Calculated properties

Calculations on Cu2ZnSnSe3Te (space group Cm) with HSE06 (remark: doubtful) yield a theoretical band gap Eg of 0.58 eV.